compound	symmetry	case	theory	remark	result
Al$_2$NiIr$_2$Zr$_3$Mg	Amm2, orthorhombic	-	GGA-PBEsol	-	calculated band-gap energy 0.00 eV
HgNa$_2$GeTeSSe$_2$	P1, triclinic	-	HISS	-	calculated minimum direct energy gap 1.841 eV; direction-averaged hole mass m$_h$ (harmonic mean) 0.799 m₀
AgCuF6	R-3	-	AM05	doubtful: a missing or small moment may come from starting with too little spin, or none	magnetic moment per atom 0.00 Bohr magnetons per atom
ScCsS$_2$	R-3m, rhombohedral	-	TASK	-	direction-averaged hole mass m$_h$ (harmonic mean) 0.604 m₀
ZrTe2S	P21/m	on the lattice of TiTe2S	r2SCAN+D3(BJ)	-	mean nearest-neighbour distance 2.702 angstrom; Zr-site bond length averaged over the 2 nearest neighbours 2.556 angstrom
AuLiC$_2$	P-6m2, hexagonal	-	GGA-PBEsol	-	calculated band-gap energy 1.12 eV
AlAsSiSe	P3m1, trigonal	under uniaxial strain of +2% in the [11-20] direction	HSE06+D3	-	average volume per atom 24.5 Å³ per atom
ScCd2BiO6	R3	-	GGA-PBEsol	-	c$_{13}$ 101.2 GPa; c$_{33}$ 175.8 GPa; c$_{44}$ 63.96 GPa; ν$_{VRH}$ 0.315; speed of sound (longitudinal, polycrystalline) 5.576 km s⁻¹; polycrystalline shear wave velocity 2.896 km s⁻¹
ZnRh2	Fd-3m	on the lattice of MgRh2	GGA-PBEsol	doubtful	near-Fermi-level density of states (DOS, window half-width ≈ 0.2 eV) 1.207 states/eV per atom
WHf$_2$	C2/m, monoclinic	-	AM05	-	near-Fermi-level density of states (DOS, window half-width ≈ 0.2 eV) 1.230 states/eV per atom
NbCsI$_6$	R-3m, rhombohedral	-	r2SCAN+D3(BJ)	-	average volume per atom 47.9 Å³ per atom
TiSeTe	P6$_3$mc, hexagonal	-	HSE06+D3(BJ)	-	near-Fermi-level density of states (DOS, window half-width ≈ 0.2 eV) 0.307 states/eV per atom
CuIrSc$_2$	Fm-3m, cubic	(110) plane strained biaxially by +1.6%	r²SCAN	-	lowest zone-center optical phonon frequency (negative if imaginary) 92.10 cm⁻¹
Rh$_3$Ti	Pm-3m, cubic	under uniaxial strain of +3% in the [111] direction	GGA-PBEsol	-	near-Fermi-level density of states (DOS, window half-width ≈ 0.2 eV) 0.943 states/eV per atom; Fermi velocity averaged over the Fermi surface 3.972 10⁵ m/s; energy relative to the unstrained structure 16.69 meV/atom; uniaxial stress (+ tensile, − compressive) 12.59 GPa
Ag$_2$CsFrTe$_2$	P-3m1, trigonal	-	GGA-PBEsol	-	c$_{13}$ 11.15 GPa; c$_{33}$ 32.88 GPa; c$_{44}$ 11.77 GPa; ν$_{VRH}$ 0.268; speed of sound (longitudinal, polycrystalline) 2.730 km s⁻¹; polycrystalline shear wave velocity 1.537 km s⁻¹
CuAuCs$_2$Se$_2$	C2/m, monoclinic	-	HSE	-	calculated minimum direct energy gap 2.453 eV
NiCo$_4$Fe	P3m1, trigonal	-	SevenNet-l3i5 (machine-learned potential)	-	lowest zone-center optical phonon frequency (negative if imaginary) 79.37 cm⁻¹
tetragonal Zn2SnHgTe4	I-4	-	GGA-PBEsol	-	lowest zone-center optical phonon frequency (negative if imaginary) 19.02 cm⁻¹
MgScTiCSn	Pmmm, orthorhombic	under uniaxial strain of +2.25% in the [010] direction, other dimensions fixed	HSE03	-	calculated band-gap energy 0.00 eV
C15 TaV2	Fd-3m	+0.8% biaxial strain in the (111) plane	HISS	-	near-Fermi-level density of states (DOS, window half-width ≈ 0.2 eV) 1.023 states/eV per atom; energy relative to the unstrained structure -0.290 meV/atom; mean in-plane normal stress in the tension-positive convention 0.261 GPa
La2Zn2Al4SiGe	Amm2	-	GGA-PBEsol	-	average volume per atom 19.2 Å³ per atom
ZrSc$_2$SrO$_6$	P-3m1, trigonal	-	GGA-PBEsol	doubtful	direction-averaged hole mass m$_h$ (harmonic mean) 1.734 m₀
ZnCa$_2$Ba	P4/mmm, tetragonal	-	HISS+SOC	-	calculated band-gap energy 0.00 eV
orthorhombic gadolinium scandate	-	under uniaxial strain of -1% in the [001] direction	GGA-PBEsol	-	magnetic moment per atom 1.40 Bohr magnetons per atom
CdMg$_6$O$_7$	I4/mmm, tetragonal	-	v2-sregTM	-	calculated minimum direct energy gap 3.300 eV
BaAl2ZrO6	P-3m1	-	GGA-PBEsol	-	average electron effective mass 1.58 m₀
In$_6$Zn$_3$Hf$_2$La	C2/m, monoclinic	-	r2SCAN+D3(BJ)-ATM+SOC	doubtful	E$_{mix}$ (ref. HfZnIn$_2$ and LaZnIn$_2$, both P4/mmm) 14.14 meV/atom
RuLuCsH$_6$	F-43m, cubic	-	r²SCAN	-	calculated density 6.132 g cm⁻³; mean nearest-neighbour distance 1.941 angstrom; lattice parameter along the a axis 7.660 angstrom; Cs-site bond length averaged over the 12 nearest neighbours 2.715 angstrom
MgCd3S4	P-43m	-2.4% biaxial strain in the (001) plane, other dimensions held	HSE	-	calculated band-gap energy 2.77 eV
YNbSe4	C2/c	-	r²SCAN	-	average volume per atom 24.9 Å³ per atom
Zn$_5$BeSe$_6$	P3m1, trigonal	-	GGA-PBEsol	-	heat of formation -0.67 eV/atom
Hf$_2$BSe	P6$_3$/mmc, hexagonal	-	SCAN	-	near-Fermi-level density of states (DOS, window half-width ≈ 0.2 eV) 0.382 states/eV per atom